DFT results

At the r2SCAN level, SrAgAu₂Ge (space group Imm2, #44) shows a σ_abs/V for a small spherical nanoparticle in water at λ = 400–700 nm of 23 μm²/μm³ and a σ_abs/V for a small spherical nanoparticle in water at λ = 700–1350 nm of 7.4 μm²/μm³. At the r2SCAN level, BaAu₂Ge (space group I4̄m2, #119) shows a σ_abs/V for a small spherical nanoparticle in water at λ = 400–700 nm of 13 μm²/μm³ and a σ_abs/V for a small spherical nanoparticle in water at λ = 700–1350 nm of 3.4 μm²/μm³. At the r2SCAN level, ScIrZn₂ (space group Pmmn, #59) shows a σ_abs/V for a small spherical nanoparticle in water at λ = 400–700 nm of 10 μm²/μm³ and a σ_abs/V for a small spherical nanoparticle in water at λ = 700–1350 nm of 8.2 μm²/μm³. According to r2SCAN, V₆NiSi (space group Pm3̄, #200) has a σ_abs/V for a small spherical nanoparticle in water at λ = 400–700 nm of 11 μm²/μm³ and a σ_abs/V for a small spherical nanoparticle in water at λ = 700–1350 nm of 2.5 μm²/μm³. At the r2SCAN level, Mg₃Zn₂In₂ (space group C2/m, #12) shows a σ_abs/V for a small spherical nanoparticle in water at λ = 400–700 nm of 7.3 μm²/μm³ and a σ_abs/V for a small spherical nanoparticle in water at λ = 700–1350 nm of 2.7 μm²/μm³. At the r2SCAN level, AgAu₂Al₂ (space group P4/mbm, #127) shows a σ_abs/V for a small spherical nanoparticle in water at λ = 400–700 nm of 11 μm²/μm³ and a σ_abs/V for a small spherical nanoparticle in water at λ = 700–1350 nm of 2.4 μm²/μm³. According to r2SCAN, Zr₃Rh₂PdZn₂Al (space group Amm2, #38) has a σ_abs/V for a small spherical nanoparticle in water at λ = 400–700 nm of 14 μm²/μm³ and a σ_abs/V for a small spherical nanoparticle in water at λ = 700–1350 nm of 5.4 μm²/μm³. At the r2SCAN level, CaLaPdPt (space group Amm2, #38) shows a σ_abs/V for a small spherical nanoparticle in water at λ = 400–700 nm of 17 μm²/μm³ and a σ_abs/V for a small spherical nanoparticle in water at λ = 700–1350 nm of 7.7 μm²/μm³. At the r2SCAN level, LaZrGe (space group I4/mmm, #139) shows a σ_abs/V for a small spherical nanoparticle in water at λ = 400–700 nm of 15 μm²/μm³ and a σ_abs/V for a small spherical nanoparticle in water at λ = 700–1350 nm of 5.8 μm²/μm³. At the r2SCAN+rVV10 level, SeBr₂Cl₃F₆ (space group C2/m, #12) shows a σ_abs/V for a small spherical nanoparticle in water at λ = 400–700 nm of 25 μm²/μm³ and a σ_abs/V for a small spherical nanoparticle in water at λ = 700–1350 nm of 5.8 μm²/μm³. According to r2SCAN, Zr₆VGa₂ (space group P6̄2m, #189) has a σ_abs/V for a small spherical nanoparticle in water at λ = 400–700 nm of 14 μm²/μm³ and a σ_abs/V for a small spherical nanoparticle in water at λ = 700–1350 nm of 4.3 μm²/μm³. According to r2SCAN, Sc₈CTe₃Se₃ (space group R3̄m, #166) has a σ_abs/V for a small spherical nanoparticle in water at λ = 400–700 nm of 21 μm²/μm³ and a σ_abs/V for a small spherical nanoparticle in water at λ = 700–1350 nm of 9.6 μm²/μm³. At the r2SCAN level, LaYAl₄ (space group F4̄3m, #216) shows a σ_abs/V for a small spherical nanoparticle in water at λ = 400–700 nm of 13 μm²/μm³ and a σ_abs/V for a small spherical nanoparticle in water at λ = 700–1350 nm of 3.7 μm²/μm³. According to r2SCAN, La₃Pt₄Al₄ (space group Immm, #71) has a σ_abs/V for a small spherical nanoparticle in water at λ = 400–700 nm of 16 μm²/μm³ and a σ_abs/V for a small spherical nanoparticle in water at λ = 700–1350 nm of 5.6 μm²/μm³. According to r2SCAN+rVV10, GaSn₂Bi (space group R3m, #160) has a σ_abs/V for a small spherical nanoparticle in water at λ = 400–700 nm of 7.4 μm²/μm³ and a σ_abs/V for a small spherical nanoparticle in water at λ = 700–1350 nm of 2.4 μm²/μm³. At the r2SCAN level, Zr₃SiN (space group Cmcm, #63) shows a σ_abs/V for a small spherical nanoparticle in water at λ = 400–700 nm of 16 μm²/μm³ and a σ_abs/V for a small spherical nanoparticle in water at λ = 700–1350 nm of 5.9 μm²/μm³. According to r2SCAN, Nb₃VMo₄ (space group Pmmm, #47) has a σ_abs/V for a small spherical nanoparticle in water at λ = 400–700 nm of 11 μm²/μm³ and a σ_abs/V for a small spherical nanoparticle in water at λ = 700–1350 nm of 3.8 μm²/μm³. At the r2SCAN level, Ni3PtO (space group Pm-3m) shows a σ_abs/V for a small spherical nanoparticle in water at λ = 400–700 nm of 18 μm²/μm³ and a σ_abs/V for a small spherical nanoparticle in water at λ = 700–1350 nm of 4.7 μm²/μm³. At the r2SCAN level, BaMg₂Sn₂ (space group I4/mmm, #139) shows a σ_abs/V for a small spherical nanoparticle in water at λ = 400–700 nm of 12 μm²/μm³ and a σ_abs/V for a small spherical nanoparticle in water at λ = 700–1350 nm of 3.0 μm²/μm³. At the r2SCAN level, Zr₄CuGe (space group I422, #97) shows a σ_abs/V for a small spherical nanoparticle in water at λ = 400–700 nm of 18 μm²/μm³ and a σ_abs/V for a small spherical nanoparticle in water at λ = 700–1350 nm of 5.4 μm²/μm³. According to r2SCAN, Y₂PtAs₂ (space group P6₃mc, #186) has a σ_abs/V for a small spherical nanoparticle in water at λ = 400–700 nm of 14 μm²/μm³ and a σ_abs/V for a small spherical nanoparticle in water at λ = 700–1350 nm of 3.5 μm²/μm³. At the r2SCAN level, Mg₂Ir₅AlP₂ (space group P4/mbm, #127) shows a σ_abs/V for a small spherical nanoparticle in water at λ = 400–700 nm of 19 μm²/μm³ and a σ_abs/V for a small spherical nanoparticle in water at λ = 700–1350 nm of 5.2 μm²/μm³. According to r2SCAN, hcp Gd (space group P63/mmc) has a σ_abs/V for a small spherical nanoparticle in water at λ = 400–700 nm of 18 μm²/μm³ and a σ_abs/V for a small spherical nanoparticle in water at λ = 700–1350 nm of 5.1 μm²/μm³. At the r2SCAN level, Sc₄PdGa₃ (space group Pmm2, #25) shows a σ_abs/V for a small spherical nanoparticle in water at λ = 400–700 nm of 21 μm²/μm³ and a σ_abs/V for a small spherical nanoparticle in water at λ = 700–1350 nm of 5.7 μm²/μm³.